First-principles data

At the HSE06 level, Ga_Zr in monoclinic ZrO₂ (P2₁/c) (charge 0, spin 1/2, about C1 symmetry, nucleus: O with 3 Zr at 2.03 to 2.18 Å, 2.93 Å from the atom with the most spin) (remark: a lower, rearranged state exists) shows a local p-channel spin population (PAW-sphere projection) of 0.022 electrons. At the r2SCAN level, B on C's site at the C core of the Lomer edge dislocation in SiC (F-43m) (Burgers vector 1/2⟨110⟩, line along ⟨110⟩, glide plane (001), core structure: 5/7 ring, one defect per 12.3 Å of line) (remark: the crystal between the cell's cores is strongly sheared) shows a shortest interatomic distance from B in the bulk crystal (charge state -1) of 1.91 Å and a Lowdin charge of B, bulk defect in charge state -1 of -1.14 e. According to r2SCAN+rVV10, the band of the S-H stretch of weakly hydrogen-bonded SH2 bonded to Zn (the higher in wavenumber of 2 such; one mode per cell) at the reacting site before the step S-H* + HfCl4 → S-HfCl3* + HCl on zinc-blende ZnS(110), with one H2S for each top Zn, a third of them split into SH and H (1.2 nm² cell) (remark: rough for a hydrogen-bonded group) has an anharmonic frequency (Morse estimate) of 2244 cm-1. According to transition-state theory on RPBE//r2SCAN+rVV10, the etch step (*Si)2(*SiCl)SiCl + HCl(g) → (*Si)(*SiCl)SiCl2 + *SiH (HCl breaking the Si-Si back bond; doped with As; As in place of a subsurface Si, two bonds from the site) on Cl-Si(100) surface (2×1, 1 Cl on each dimer atom) (1.18 nm² surface cell) (remark: r2SCAN+rVV10 missed its lab check on barriers; a lower path may exist; a state is metallic, and so sensitive to the k-mesh; for very heavy doping, and the dopant's effect is uncertain by about 0.1 eV; other bonds change too) has a log base 10 of the number of barrier crossings per second per open site from the gas at 25 °C and 1 Torr of -34.7, a log base 10 of the number of barrier crossings per second per open site from the gas at 250 °C and 1 Torr of -18.6 and a log base 10 of the number of barrier crossings per second per open site from the gas at 600 °C and 1 Torr of -9.9.